Task: estimate the GGA-PBEsol result for MgZrO3 [R3c].
Answer: calculated smallest valence-to-conduction band gap at the same k-point 4.747 eV

Task: estimate the GGA-PBEsol result for TaNbAsP [Pc] (biaxial ε∥ = +0.5%, (010) plane).
Answer: average volume per atom 16 Å^3/atom

Task: estimate the RPA@PBEsol result for L21 NbCo2Al (remark: doubtful: it includes the strain energy of another functional's geometry).
Answer: ΔEf -0.4 eV per atom

Task: estimate the r2SCAN+D3(BJ) result for TiTeSe2S2 [P-1] (biaxial ε∥ = +1.2%, (100) plane).
Answer: softest optical mode frequency at q = 0 (negative if unstable) -31.54 cm⁻¹

Q: What does GGA-PBEsol give for WFe2Ni [P4/mmm] (external pressure of 7.5 GPa) (remark: without LO-TO splitting)?
A: The highest phonon wavenumber at q = 0 (without LO–TO splitting) is 302 cm⁻¹.

Task: estimate the vdW-DF2 result for Ti4ZrCu [P4/mmm].
Answer: calculated VBM–CBM gap 0.0 eV

Q: What does GGA-PBEsol give for Au2ZnSiS4 [I-4]?
A: The softest optical mode frequency at q = 0 (negative if unstable) is -25.77 cm⁻¹.

Task: estimate the PET-MAD-S 1.6 (machine-learned potential) result for Pt2Ni2CuRu3 [Fmmm] (biaxial ε∥ = -1%, (001) plane) (remark: without LO-TO splitting).
Answer: highest phonon wavenumber at q = 0 (without LO–TO splitting) 271 cm⁻¹

Q: What does HSE give for SrNiZnGa [R3m]?
A: The calculated VBM–CBM gap is 0.0 eV.

Q: What does r²SCAN give for AgFeSb [P4/nmm]?
A: The total magnetic moment per atom is 0.9 μB/atom.

Q: What does GGA-PBEsol give for NiAgIn4 [P4/mmm] (external pressure of 6 GPa)?
A: The softest optical mode frequency at q = 0 (negative if unstable) is 86.16 cm⁻¹.

Q: What does GGA-PBEsol give for SrB2ZrS3O3 [P1]?
A: The shear modulus (VRH average) is 28.89 GPa, the aggregate Young's modulus Y (VRH) is 75.08 GPa, the Poisson's ratio (Voigt–Reuss–Hill average) is 0.299, the longitudinal sound velocity vl (polycrystalline) is 5.351 km/s and the polycrystalline shear wave velocity is 2.863 km/s.

Q: What does MACE-MPA-0 (machine-learned potential) give for CdZn2WAs4 [I-42m]?
A: The ΔEf is 0.1 eV per atom.

Q: What does SevenNet-0 (machine-learned potential) give for Hf2NSe [P6_3/mmc]?
A: The ΔEf is -1.5 eV per atom.

Task: estimate the r²SCAN result for YScO4 [Cm].
Answer: unit-cell edge length a 6.687 Å, b-axis lattice constant 3.558 Å, lattice parameter c 5.945 Å, crystal density 4.672 g cm⁻³, mean nearest-neighbour distance 1.920 Å and angle β between the conventional lattice vectors a and c 96.06 degrees

Q: What does GFN1-xTB (tight binding) give for B5N3PAs [Imm2] (external pressure of 6 GPa)?
A: The calculated smallest valence-to-conduction band gap at the same k-point is 2.868 eV.